DFT results

formula & case & theory & remark & NQCC C_Q for ²H [MHz] & quadrupolar asymmetry parameter η$_{Q}$ \\
\hline
amorphous-phase InGaZnO$_{4}$ & H atom (neighbours Ga at 1.59 Å (which has 3 O), In at 2.39 Å (5 O); nearest O at 2.30 and 2.60 Å) at an O vacancy holding one H (charge -1; as H on metal; the missing O was bonded to 1 In, 2 Ga and 1 Zn; nearest metals Ga at 1.8 Å, Ga at 2.1 Å, In at 2.3 Å, Zn at 2.4 Å and In at 3.7 Å) & HSE06 on r²SCAN geometries & such values missed their lab check, which had only other elements; a learned potential made the glass; metals trap two of the electrons, and in HSE06 such forms are almost never as stable as charge +1 & 0.069 & 0.06 \\